A (0 1 0)-oriented surface of In$_2$AlPSb$_2$ (Cm, #8) (thickness t = 4.4 Å) was studied in DFT (PBEsol), where its electron affinity equals 3.69 eV.

HfOS (P2$_1$3, #198) was studied in MACE-MPA-0 (machine-learned potential), where its formation energy equals -2.66 eV per atom.

Within DFT (r2SCAN), zinc-blende CdSe (F-43m) is found to have a Poisson's ratio (Hill average) of 0.367, a longitudinal speed of sound in a polycrystal of 3.629 km/s, a transverse speed of sound in a polycrystal of 1.661 km/s and an elastic Debye temperature of 181.6 K. As measured, CdSe (P63mc) has a Poisson's ratio of 0.37, a longitudinal speed of sound of 3.57 km/s (single crystal, low temperature, resonant Brillouin scattering) and a Debye temperature of 181 K. As measured, CdSe (hexagonal, class 6mm, P63mc) has a transverse speed of sound of 1540 m/s (piezoelectrically stiffened shear mode v4D).

Co$_3$Al$_2$Fe (P$\bar{3}$m1, #164) was studied in DFT-LDA (remark: doubtful: it includes the strain energy of another functional's geometry), where its energy of mixing from CoAl and CoFe in the Pm-3m structure equals -0.969 meV/atom.